{"formula": "Ga2TeSe", "sg": "P-3m1", "case": "-1.5% uniaxial strain along [1-100]", "xc": "MACE-MPA-0+D3(BJ) (machine-learned potential)", "remark": "without LO-TO splitting", "highest-frequency Γ mode without LO–TO splitting [cm-1]": 275}
{"formula": "TaHfC2", "sg": "P4/mmm, No. 123", "xc": "PET-OMat-S (machine-learned potential)", "remark": "without LO-TO splitting", "highest-frequency Γ mode without LO–TO splitting [cm-1]": 625}